First-principles data

| Formula | System | Functional | Remark | Average cation charge from Bader analysis in cation layer 7 [e] | Average cation charge from Bader analysis in cation layer 8 [e] |
|---|---|---|---|---|---|
| MFM capacitor at V = 0 (film: Pca21 Hf₀.₅Zr₀.₅O₂ (001), both electrodes: Ag (111)) | 8 cation planes thick, ordered alloy, fcc Ag strained to fit the film, abrupt single-domain model, polarization counted from cubic fluorite, polarized from bottom to top, with one O moved from the film's outermost layer into the electrode at the top interface, one per 79 Å², neutral cell, planes counted from the interface that the polarization points away from | r²SCAN+rVV10 | not checked against measurements | 2.66 | 2.42 |
| (001)-oriented polar orthorhombic Hf₀.₅Zr₀.₅O₂ (space group Pca2_1) between short-circuited titanium-terminated TiN(111) electrodes | 8 cation planes thick, ordered alloy, rock-salt TiN strained to fit the film, abrupt single-domain model, polarization counted from cubic fluorite, polarized from bottom to top, with one added O atom between cation planes 1 and 2 from the bottom, one per 79 Å², neutral cell, planes counted from the interface that the polarization points away from | r²SCAN+rVV10 | not checked against measurements; the film became distorted at an interface | 2.54 | 1.99 |
| w-Ga₀.₆₇Sc₀.₃₃N(0001) capacitor (Ag(111) electrodes, shorted, V = 0) | film thickness: 8 cation planes, alloy order: zigzag minority-cation chains, electrodes: fcc Ag strained to the film, interfaces: abrupt, single domain, plane order: tail to head of P | r²SCAN+rVV10 | not checked against measurements | 1.70 | 1.48 |
| wurtzite Zn₀.₆₇Mg₀.₃₃O(0001) film sandwiched between N-terminated ZrN(111) electrodes under short-circuit conditions | 8-cation-layer monodomain film, minority cations ordered in zigzag chains, sharp interfaces, NaCl-type ZrN electrodes strained to the film lattice, layer index increasing in the direction of the polarization | r²SCAN+rVV10 | not checked against measurements; an electrode reconstructed | 1.41 | 1.40 |
| (001)-oriented polar orthorhombic HfO₂ (space group Pca2_1) between short-circuited titanium-terminated TiN(111) electrodes | 8 cation planes thick, rock-salt TiN strained to fit the film, abrupt single-domain model, polarization counted from cubic fluorite, with 1 O removed for each outermost cation at its top interface, polarized toward the top interface, planes counted from the interface that the polarization points away from | r²SCAN+rVV10 | not checked against measurements | 2.61 | 1.08 |